Simulation summary

Q: What does LDA give for Zn2SeS [P-4m2] (remark: doubtful: it includes the strain energy of another functional's geometry)?
A: The alloy formation enthalpy from the F-43m parent compounds ZnS and ZnSe is 9.560 meV/atom.